DFT results

the reaction Al(CH3)2* → Al(CH3)* + CH3* on Ru(10-11) by optB88-vdW//rev-vdW-DF2 (remark: the same calculation in rev-vdW-DF2 missed its lab check) -> reaction barrier measured from the adsorbed reactant 0.02 eV
reaction Mo(C6H6)2* → Mo(cyclo[CCHCHCHCHCH])(C6H6)* + H* on Mo(111) by RPBE//rev-vdW-DF2 (remark: the reactant is unbound in this method, so this means little) -> reaction barrier measured from the adsorbed reactant 0.63 eV
Rh(111): Rh(CF$_3$C(O)CC(CF$_3$)O)(CO)$_2$* -> Rh(CO)$_2$* + CF$_3$C(O)CC(CF$_3$)O* by r2SCAN+rVV10//rev-vdW-DF2 (remark: the same calculation in rev-vdW-DF2 missed its lab check; the barrier may be far too high, as the path may not begin at the reactant's lowest pose; the slab's lower magnetic state isn't used) -> reaction barrier measured from the adsorbed reactant 0.79 eV